First-principles data

Task: estimate the r2SCAN result for tetragonal Ti4CoNi [P4/mmm, No. 123].
Answer: number of interstitial electrons per formula unit 0.38

Task: estimate the r2SCAN result for the point defect C_i in TiO glass (atomic ratio Ti:O = 33.3:66.7) (mean over sites) (remark: the same calculation in HSE06 failed its lab check; a learned potential made the glass).
Answer: transition level ε(0/-1) measured from the VBM 2.90 eV and transition level ε(-1/-2) measured from the VBM 2.97 eV

Q: What does r2SCAN+rVV10 with HSE06 band edges give for BiITe/SnSe2 bilayer (remark: this method failed a lab check: barrier for holes)?
A: The E_v(bottom layer) - E_v(top layer) is -0.719 eV.

Q: What does HSE06 + spin-orbit coupling give for monoclinic Ag3VO4 (silver orthovanadate) [C2/c, No. 15]?
A: The intrinsic carrier density at 900 K is 9.7e+14 cm⁻³.

Task: estimate the HSE06 result for Ca5Sb2P [Pnma].
Answer: calculated smallest direct gap 1.06 eV and calculated band gap with SOC 0.80 eV

Task: estimate the r2SCAN+rVV10 result for monoclinic AuNpI6 [C2/m, No. 12].
Answer: electric field gradient V_zz at Au 6.45 ×10²¹ V/m², EFG asymmetry (Au) 0.56, Au quadrupolar coupling magnitude 85.3 MHz and highest Au NQR frequency 44.8 MHz

Task: estimate the r2SCAN + spin-orbit coupling result for CrMnB3 [Cmcm].
Answer: MAE per unit volume 0.59 MJ/m³ and magnetocrystalline anisotropy energy 0.073 meV per magnetic atom

Q: What does r2SCAN give for monoclinic K2AuPO4 [P21/m, No. 11] (at 300 K)?
A: The median τ of heat-carrying phonons is 7.8 ps.

Q: What does HSE06 + spin-orbit coupling give for orthorhombic ZrSe5 [Cmcm, No. 63]?
A: The undoped Seebeck coefficient at 300 K is -17 μV/K and the undoped Seebeck coefficient at 600 K is -12 μV/K.

Task: estimate the r2SCAN with HSE06 band edges result for the point defect Va_Nb in monoclinic Sr2NbN3 [C2/c, No. 15] (in the growth that favours it most) (remark: further charges may be stable).
Answer: defect formation energy of the +3 charge state for E_F at the valence band edge 0.09 eV, defect formation energy of the +2 charge state for E_F at the valence band edge 1.38 eV and defect formation energy of the +1 charge state for E_F at the valence band edge 2.09 eV

Q: What does r2SCAN give for orthorhombic SrCuNpS3 [Cmcm, No. 63]?
A: The centroid of the occupied S 3p PDOS (E_VBM = 0) is -3.91 eV.

Q: What does HSE06 give for Si–Sb–Se–S glass (6 at.% Si, 23 at.% Sb, 63.9 at.% Se and 7.1 at.% S) (remark: a learned potential made the glass; the network and its density may be an artifact of the potential)?
A: The calculated band gap (tail states excluded) is 2.214 eV.

In the lab, ZnO (P63mc) shows a band gap of 3.2 eV (wurtzite).
Task: estimate the G0W0 from PBE result for wurtzite zinc oxide [P63mc, No. 186] (on the r2SCAN structure).
Answer: calculated band-gap energy 2.8 eV

Q: What does r2SCAN give for L12 TaCo3 [Pm-3m, No. 221]?
A: The magnetic ordering (Curie) temperature is 271 K, the D_sw is 311 meV Å² and the exchange stiffness is 4.8 pJ/m.

Q: What does r2SCAN + spin-orbit coupling give for monoclinic MnTeSe4 [P2/m, No. 10]?
A: The μ_orb of Mn (spins ∥ [1 0 −0.38]) is 0.039 μ_B.

Q: What does r2SCAN+rVV10 shifted to the HSE06 gap give for monoclinic AgAuH2F8 [C2/m, No. 12]?
A: The linear absorption coefficient (direct transitions, 589 nm) is 22 per μm.

Task: estimate the r2SCAN+rVV10 result for Y4ZnPTe2 [P2/m].
Answer: resistivity × MFP, worst axis 41.4 ×10⁻¹⁶ Ω m²

Task: estimate the r2SCAN result for monoclinic La8RuIrPd2 [P2/m, No. 10].
Answer: Ir quadrupolar coupling magnitude 424 MHz and highest Ir NQR frequency 236 MHz

Q: What does r2SCAN give for trigonal LiAcPt2Si2 [P-3m1, No. 164]?
A: The electric field gradient V_zz at Pt is 4.34 ×10²¹ V/m² and the EFG asymmetry (Pt) is 0.00.

Q: What does r2SCAN + spin-orbit coupling give for Ag2SiSe3 [P21/c] (remark: The undoped crystal's own electrons and holes change the coefficient by 10 μV/K or more up to 10¹⁸ per cm³ at 900 K, and the second set's often at heavier doping and lower temperature too. Those values hang on the gap, and on giving electrons and holes the same relaxation time. r2SCAN usually makes a gap too narrow. HSE06 gives these bands a gap of 1.68 eV)?
A: The intrinsic S(600 K) along the σ_max axis is -768 μV/K, the intrinsic thermopower along the second most conductive direction at 600 K is -743 μV/K and the Seebeck coefficient α without doping (third most conductive axis, T = 600 K) is -840 μV/K.

Task: estimate the r2SCAN result for the Mössbauer signal from 193Ir nuclei in trigonal InGeIrO6 [P-31c, No. 163].
Answer: Ir quadrupole splitting 1.26 mm/s, electric field gradient V_zz at Ir 8.17 ×10²¹ V/m² and EFG asymmetry (Ir) 0.00

Task: estimate the r2SCAN result for tetragonal BaAu2O2 [I41/amd, No. 141].
Answer: Au quadrupolar coupling magnitude 517 MHz and highest Au NQR frequency 287 MHz

Q: What does r2SCAN+rVV10 give for monoclinic K2Tl2Te2S [C2/m, No. 12]?
A: The EFG asymmetry (Te) is 0.11.

Task: estimate the r2SCAN with HSE06 band edges result for a vanadium-on-molybdenum substitution in orthorhombic Rb2MoO2F4 [Ama2, No. 40] (in the growth that favours it most).
Answer: formation energy ΔE_f with the Fermi level at the center of the bandgap 1.57 eV

Experimentally, BiMnO3 (monoclinic distorted perovskite) has a Curie-Weiss temperature of 130 K (magnetic susceptibility). Experimentally, BiMnO3 (perovskite) has a Curie temperature of 105 K.
Task: estimate the r2SCAN result for BiMnO3 [P21/c].
Answer: magnetic ordering (Curie) temperature 234 K, MFA critical temperature T_c 349 K, Weiss temperature 339 K, magnon band width 90 meV, D_sw 104 meV Å² and exchange stiffness 2.7 pJ/m

Task: estimate the r2SCAN result for monoclinic La6RhIr2 [C2/c, No. 15].
Answer: electric field gradient V_zz at Ir -5.83 ×10²¹ V/m², EFG asymmetry (Ir) 0.29, Ir quadrupolar coupling magnitude 115 MHz and highest Ir NQR frequency 58.3 MHz

Q: What does r2SCAN give for tetragonal BaCaZn [I4mm, No. 107]?
A: The Ca quadrupolar coupling magnitude is 1.37 MHz, the highest Ca NQR frequency is 0.294 MHz, the electric field gradient V_zz at Zn is 1.00 ×10²¹ V/m², the EFG asymmetry (Zn) is 0.00, the Zn quadrupolar coupling magnitude is 2.95 MHz and the highest Zn NQR frequency is 0.884 MHz.

Q: What does r2SCAN give for tetragonal IrAuZn2 [P4/mmm, No. 123]?
A: The electric field gradient V_zz at Au is -20.2 ×10²¹ V/m², the EFG asymmetry (Au) is 0.00, the Au quadrupolar coupling magnitude is 268 MHz and the highest Au NQR frequency is 134 MHz.

Q: What does r2SCAN + spin-orbit coupling give for rhombohedral FePt2Sn4 [R-3m, No. 166]?
A: The μ_orb of Fe (spins ∥ [0.50 1 −0.02]) is 0.071 μ_B and the μ_orb of Pt (spins ∥ [0.50 1 −0.02]) is 0.008 μ_B.

Task: estimate the r2SCAN result for cubic La3Sn [Pm-3m, No. 221].
Answer: magnetic ordering (Curie) temperature 22 K, MFA critical temperature T_c 36 K, Weiss temperature 36 K and magnon band width 199 meV

Task: estimate the r2SCAN result for hexagonal BaAu2Zn3 [P6/mmm, No. 191].
Answer: Au quadrupolar coupling magnitude 155 MHz and highest Au NQR frequency 77.3 MHz

Q: What does HSE06 give for Rb4Pr3BiS8 [R-3m] (remark: 4f levels left out)?
A: The calculated band gap with SOC is 2.98 eV.